Cu6 O8 Sn1 (space group Fm3̄m, #225), neutral tin self-interstitial, 30-atom cell, from the pure elements; PET-OMAD-S (machine-learned potential); formation energy: 0.84 eV
Ru1 Si1 Y1 (space group P4/nmm, #129), neutral yttrium-on-ruthenium antisite defect, 24-atom cell, from the pure elements; HSE06 (remark: doubtful: it includes the strain energy of another functional's geometry); formation energy: 3.53 eV
Ti2MoSi2 (space group P4/mbm), neutral Ti-on-Mo antisite, 40-atom cell, from the pure elements; LDA (remark: doubtful: it includes the strain energy of another functional's geometry); formation energy: -0.49 eV
Pd3Se4 (space group R-3m), neutral Se-on-Pd antisite (next to 6 Se), 28-atom cell, Pd-rich; SevenNet-0 (machine-learned potential) (remark: doubtful: it includes the strain energy of another functional's geometry); formation energy: 2.56 eV
Ag5 Cu1 Mg2 (space group Pbam, #55), neutral magnesium vacancy, 32-atom cell, from the pure elements; PBEsol; formation energy: 1.56 eV
Bi1 Ge2 Y2 (space group P4/mbm, #127), neutral yttrium vacancy, 30-atom cell, from the pure elements; HSE06 (remark: doubtful: it includes the strain energy of another functional's geometry); formation energy: 2.45 eV
Ba4Cu3O6Se (space group Im-3m), neutral Ar interstitial, 28-atom cell, from the pure elements; r²SCAN; formation energy: 4.22 eV
F2 Nb1 S2 (space group P1̄, #2), neutral sulfur self-interstitial, 30-atom cell, from the pure elements; HSE06+D3(BJ) (remark: doubtful: it includes the strain energy of another functional's geometry); formation energy: 1.56 eV
Cd1 Pb2 Se1 Te2 (space group P3̄m1, #164), neutral tellurium-on-lead antisite defect, 24-atom cell, from the pure elements; MACE-MPA-0 (machine-learned potential); formation energy: 1.37 eV
Co4 Fe1 Ga3 (space group P4/mmm, #123), neutral cobalt-on-gallium antisite defect (8-fold site), 32-atom cell, from the pure elements; r2SCAN+rVV10 (remark: doubtful); formation energy: 0.59 eV
Al2 C2 Cr3 Ta1 (space group P3m1, #156), neutral carbon vacancy (next to 3 Cr and 3 Ta), 32-atom cell, from the pure elements; r²SCAN; formation energy: 1.43 eV
Al2 Hf3 In1 Ni1 Rh2 (space group Cm, #8), neutral aluminum-on-rhodium antisite defect, 27-atom cell, from the pure elements; mBEEF (remark: doubtful: it includes the strain energy of another functional's geometry); formation energy: 1.63 eV
Sr2Rh4InAs3 (space group P-4m2), neutral Rh vacancy (site 2 of 3), 30-atom cell, from the pure elements; r²SCAN; formation energy: 1.24 eV
Au1 Cu4 Rh1 (space group F4̄3m, #216), neutral gold-on-copper antisite defect, 24-atom cell, from the pure elements; OFR2 (remark: doubtful: it includes the strain energy of another functional's geometry); formation energy: 0.52 eV
Mo1 S8 Ta1 W2 (space group Cm, #8), neutral sulfur vacancy (site 4 of 8), 24-atom cell, from the pure elements; vdW-DF (remark: doubtful: it includes the strain energy of another functional's geometry); formation energy: 2.69 eV
Mg14 Ni1 Sn1 (space group P6̄m2, #187), neutral boron interstitial defect, 32-atom cell, from the pure elements; PBEsol; formation energy: 0.88 eV
C1 Cr4 N3 Nb4 (space group Amm2, #38), neutral carbon self-interstitial, 24-atom cell, from the pure elements; MS-PBEl (remark: doubtful: it includes the strain energy of another functional's geometry); formation energy: 1.27 eV
CoAl6Si2 (space group P31m), neutral Al vacancy (12-fold site), 27-atom cell, from the pure elements; SCAN+rVV10; formation energy: 1.67 eV
Rh4Sn5 (space group Fmmm), neutral Sn-on-Rh antisite (site 3 of 3), 36-atom cell, Rh-rich; BEEF-vdW (remark: doubtful: it includes the strain energy of another functional's geometry); formation energy: 3.07 eV
O1 Ti12 Zr6 (space group R3̄m, #166), neutral hydrogen interstitial defect, 38-atom cell, from the pure elements; r2SCAN+SOC (remark: doubtful: it includes the strain energy of another functional's geometry); formation energy: -0.53 eV
Al2 As4 In5 Sb3 (space group Cm, #8), neutral arsenic-on-antimony antisite defect (next to 4 In), 28-atom cell, from the pure elements; vdW-DF2 (remark: doubtful: it includes the strain energy of another functional's geometry); formation energy: -0.73 eV
SrSnO3 (space group P21/m), neutral O vacancy (site 1 of 3), 30-atom cell, from the pure elements; MACE-MPA-0 (machine-learned potential) (remark: doubtful: it relaxed to a cell whose proportions differ from the given one's by over 8%); formation energy: 2.77 eV
Hf2 Se4 Te2 Ti1, neutral hafnium vacancy (next to 3 Se and 3 Te) in a sheet, 27-atom cell, from the pure elements; LDA (remark: doubtful: it includes the strain energy of another functional's geometry); formation energy: 5.07 eV
PdPt3Ge2 (space group Pmc21), neutral Pt vacancy (site 3 of 3), 24-atom cell, from the pure elements; PET-MAD-S 1.6 (machine-learned potential) (remark: doubtful: it relaxed to a cell whose proportions differ from the given one's by over 8%); formation energy: 0.53 eV